First-principles data

According to r²SCAN+SOC, the (100) surface of V4Mo5 (I4/mmm) (9.1 Å film) has a work function of 3.78 eV.
According to rev-vdW-DF2, a substitutional K impurity at the Rb site in CsRbAuCl (No. 160) (1 in 7) has a computed largest gap near E_F of 2.752 eV and a computed ε(lowest unoccupied) − ε(highest occupied) of 2.752 eV.
According to r2SCAN, Hf substituting for Ta in TaW5Mo3 (P-1) (1 in 4) has a density of states N(E) averaged over approximately E_F ± 0.4 eV of 0.410 states/eV per atom.
According to HSE06, Ca2Ag(1 0 0) surface (No. 139) (5.5 Å film) has a computed energy gap of 0.00 eV.
At the SCAN+rVV10 level, Nb2TeS2 (No. 8) (remark: doubtful: it includes the strain energy of another functional's geometry) shows an E_mix (ref. Nb2Te3 and Nb2S3, both C2/m) of 54.17 meV/atom.
According to r2SCAN, PbHg3Se4 (No. 31) has a mass per unit volume of 7.294 g/cm3, a ⟨d_NN⟩ of 2.710 Å, a lattice constant a of 8.911 Å, a unit cell dimension b of 7.745 Å, a unit-cell parameter c of 7.420 Å and a mean Pb–neighbor distance (4 nearest neighbors) of 2.958 Å.
According to WC, NbRhAu(1 1 0) surface (No. 107) (4.7 Å film) has a density of states N(E) averaged over approximately E_F ± 0.2 eV of 0.821 states/eV per atom.
At the r2SCAN level, V4Co3Os (No. 229) shows a magnetic moment per atom of 0.83 Bohr magnetons per atom.
At the r2SCAN level, the (010) surface of LiAlSe2 (Pna21) (8.3 Å film) shows a γ_surf of 0.51 J/m^2.
According to vdW-DF-cx, a substitutional N impurity at the C site (next to 3 Si and 1 Ta) in TaTi2SiC4 (No. 156) (1 in 16) has a density of states N(E) averaged over approximately E_F ± 0.4 eV of 0.252 states/eV per atom.
According to r²SCAN+SOC, Re substituting for Ru in B2 RuAl (Pm-3m) (1 in 16) has a substitution energy of 1.34 eV.
According to r2SCAN, V9W(1 0 0) surface (No. 11) (14.0 Å film) has a γ_surf of 3.09 J/m^2.